Computed values

Within BEEF-vdW, NbPt6Ga (space group P4/mmm) is found to have a volume of 16 Å³/atom.

HfTaTiSi6 (space group P2) was studied in r²SCAN, where its volume equals 15 Å³/atom.

Within WC, LaAu2ZnGa2 (space group P-3m1, trigonal) is found to have a volume of 20 Å³/atom.

CoSb2 (space group I4/mcm, tetragonal) was studied in AM05, where its volume equals 19 Å³/atom.